{"formula": "(11-20)-oriented CdAlSbS surface", "sg": "No. 160", "xc": "the study of adsorption in HSE06 (starting from r2SCAN's structures)", "ΔE_H* (HSE06) [eV]": 0.52}
{"formula": "(110)-oriented rubidium trisulfide surface", "sg": "No. 36", "xc": "the study of adsorption in HSE06 (starting from r2SCAN+rVV10's structures)", "ΔE_H* (HSE06) [eV]": 0.28}
{"formula": "(001)-oriented Na₂LaCu₂Te₄ surface", "sg": "No. 12", "xc": "the study of adsorption in HSE06 (starting from r2SCAN+rVV10's structures)", "ΔE_H* (HSE06) [eV]": 0.33}
{"formula": "(10-10)-oriented Ti₃SiN₂ surface", "sg": "No. 194", "xc": "the study of adsorption in HSE06 (starting from r2SCAN's structures)", "ΔE_H* (HSE06) [eV]": -0.23, "HSE06 adsorption energy of OH [eV]": -1.224, "HSE06-calculated ΔE_H* − ΔE_OH* [eV]": 0.99}
{"formula": "(151)-oriented LaAg₂Bi₂ surface", "sg": "No. 63", "xc": "the study of adsorption in HSE06 (starting from r2SCAN's structures)", "ΔE_H* (HSE06) [eV]": -0.09, "ΔE_S* (HSE06) [eV]": -0.91, "difference in adsorption energies (H minus S) at the HSE06 level [eV]": 0.82}
{"formula": "(110)-oriented D03 Cu₃Al surface", "xc": "the study of adsorption in HSE06 (starting from r2SCAN's structures)", "ΔE_H* (HSE06) [eV]": -0.186}
{"formula": "(001)-oriented Sr₅Ni₂Bi surface", "sg": "No. 140", "xc": "the study of adsorption in HSE06 (starting from r2SCAN's structures)", "ΔE_H* (HSE06) [eV]": -0.849, "HSE06 adsorption energy of CO [eV]": -1.90, "HSE06-calculated ΔE_H* − ΔE_CO* [eV]": 1.06}
{"formula": "(0001)-oriented CuGePSe surface", "sg": "No. 160", "xc": "the study of adsorption in HSE06 (starting from r2SCAN's structures)", "ΔE_H* (HSE06) [eV]": -0.52}
{"formula": "(110)-oriented half-Heusler MgAuSn surface", "xc": "the study of adsorption in HSE06 (starting from r2SCAN's structures)", "ΔE_H* (HSE06) [eV]": -0.109}
{"formula": "(001)-oriented Cu₇Ag surface", "sg": "No. 47", "xc": "the study of adsorption in HSE06 (starting from r2SCAN's structures)", "ΔE_H* (HSE06) [eV]": -0.20, "ΔE_S* (HSE06) [eV]": -1.55, "difference in adsorption energies (H minus S) at the HSE06 level [eV]": 1.35}
{"formula": "(111)-oriented Ag₂C₃Se₃ surface", "sg": "No. 2", "xc": "the study of adsorption in HSE06 (starting from r2SCAN's structures)", "ΔE_H* (HSE06) [eV]": 0.208, "HSE06 adsorption energy of CO [eV]": -0.18, "HSE06-calculated ΔE_H* − ΔE_CO* [eV]": 0.38}